Computed values

At the r2SCAN meta-GGA level, ScGa2Al2 (I4/mmm) shows an elastic constant C11 of 100.4 GPa, an elastic constant C12 of 94.80 GPa, an elastic constant C13 of 58.57 GPa, an elastic constant C33 of 148.2 GPa and an elastic constant C44 of -8.09 GPa.
At the DFT (PBEsol) level, TlNa₂PS₄ (I4̄2m) (remark: doubtful: the cell is unstable against strain in DFT) shows an elastic constant C11 of 52.10 GPa, an elastic constant C12 of 19.18 GPa, an elastic constant C13 of 16.88 GPa, an elastic constant C33 of 34.14 GPa and an elastic constant C44 of 4.39 GPa.
According to PET-OMat-S (machine-learned potential), Sn₄HgSe₅ (R3̄m) has an elastic constant C11 of 50.00 GPa, an elastic constant C12 of 54.89 GPa, an elastic constant C13 of 39.33 GPa, an elastic constant C33 of 63.18 GPa and an elastic constant C44 of -27.57 GPa.
At the DFT (PBEsol) level, InCo₂ (P6₃/mmc) (remark: doubtful: the cell is unstable against strain in DFT) shows an elastic constant C11 of 141.4 GPa, an elastic constant C12 of 249.1 GPa, an elastic constant C13 of 66.99 GPa, an elastic constant C33 of 337.4 GPa and an elastic constant C44 of 6.28 GPa.
At the DFT (PBEsol) level, MoAl4 (I4/m) (remark: doubtful: the cell is unstable against strain in DFT) shows an elastic constant C11 of 125.7 GPa, an elastic constant C12 of 167.6 GPa, an elastic constant C13 of 93.22 GPa, an elastic constant C33 of 202.8 GPa and an elastic constant C44 of 49.51 GPa.
At the PET-OMat-S (machine-learned potential) level, In₄AgTa₅ (P4/mmm) shows an elastic constant C11 of 285.0 GPa, an elastic constant C12 of 39.57 GPa, an elastic constant C13 of 102.0 GPa, an elastic constant C33 of 182.6 GPa and an elastic constant C44 of 72.19 GPa.
At the MACE-MPA-0 (machine-learned potential) level, Fe4CoBi4 (I4/m) shows an elastic constant C11 of 57.21 GPa, an elastic constant C12 of 54.67 GPa, an elastic constant C13 of 32.11 GPa, an elastic constant C33 of 85.90 GPa and an elastic constant C44 of 9.03 GPa.
At the r2SCAN meta-GGA level, Co₇Mn (P6̄m2) (remark: doubtful: the result may have an error that comes from the set-up or the analysis) shows an elastic constant C11 of 148.8 GPa, an elastic constant C12 of 337.4 GPa and an elastic constant C44 of 45.92 GPa.